cubic diamond (C), Be$_\text{C}$-O$_\text{C}$ complex, charge -1, spin 1/2, about Cs symmetry, nucleus: C with 4 C at 1.53 to 1.55 Å, 2.32 Å from the atom with the most spin, mean of 2 alike by PBEsol on HSE06 geometries → isotropic ¹³C hyperfine coupling constant 40.7 MHz, b(¹³C) (where A∥ = a + 2b) 4.29 MHz, site spin magnetisation (Voronoi-cell integration) 0.039 electrons
3C-SiC (F-43m), C on Si's site next to N on C's site, 3C polytype, charge 0, spin 1/2, about C3v symmetry, nucleus: C with 4 Si at 1.87 to 1.89 Å, 3.55 Å from the atom with the most spin, mean of 3 alike by r²SCAN on HSE06 geometries (remark: in a test radical the isotropic part was over 25% off the all-electron value) → isotropic ¹³C hyperfine coupling constant 9.59 MHz, b(¹³C) (where A∥ = a + 2b) 0.20 MHz